DFT results

| Crystal | Space group | Case | Theory | Electron affinity [eV] |
|---|---|---|---|---|
| BiSbSe2I2 | P2_1/m, #11 | atomically thin sheet, 2L | PBE+D3(BJ) | 4.29 |